ordered SnHgS0.5TeSe0.5 (Pm) by HSE06 hybrid DFT (remark: doubtful: it includes the strain energy of another functional's geometry) => E_form -0.2 eV per atom
In3O4I (P4/mmm) by GGA-PBEsol => E_form -1.2 eV per atom
trititanium aluminide (Ti3Al) (P6_3/mmc) by GGA-PBEsol => E_form -0.3 eV per atom [experiment: formation enthalpy -100.4 kJ/mol (300 K)]
InAuAgY3 (I4/mmm) by HSE06 hybrid DFT => E_form -0.6 eV per atom